- AlSnBi [I4mm, tetragonal]: Meep, on r2SCAN+rVV10 dense L/S contrast of the mask 93.4 %, mask's best-focus shift between two pitches 18.8 nm
- TbCuAl [P-62m]: r2SCAN photon-energy span of the hyperbolic band 0.00 eV, C*_ab 0.0, L* 78, CIELAB a* 0.00, CIE b* 0.0, lowest principal plasma energy 3.20 eV
- SrZrO3 (strontium zirconium trioxide) [Pnma, orthorhombic], temperature: 600: HSE06 BTE-calculated κ_latt in the direction of easiest heat flow at 600 K (DFT-HSE06) 2.23 W m-1 K-1, average lattice thermal conductivity without isotope scattering at 600 K from the Boltzmann transport equation using HSE06 2.21 W m-1 K-1, 4-phonon scattering normalised by total scattering for heat-transporting modes at 600 K (phonon Boltzmann equation, HSE06 hybrid DFT) 19.3 %, HSE06 BTE mean free path Λ_50 at 50% thermal conductivity accumulation at 600 K 7.6 nm, a-axis lattice thermal conductivity at 600 K (BTE, HSE06) 2.17 W m-1 K-1, lattice thermal conductivity κ_b at 600 K from HSE06 BTE calculations 2.23 W m-1 K-1
- Mg4MnB10 [P6/mmm, hexagonal]: r2SCAN enthalpy of formation -0.21 eV atom⁻¹